compound, symmetry, method, remark, ω_max(Γ) [1/cm]
CoSc5, #12, GGA-PBEsol, without LO-TO splitting, 246